cluster of 6 Mo atoms on the bare (0001) surface of α-Al$_2$O$_3$, best structure from the search, no reaction with the substrate by DFT-PBEsol (remark: the same calculation in r2SCAN+rVV10 missed its lab check; the program warned about an electronic state) => detachment energy of one atom to an isolated adatom 4.02 eV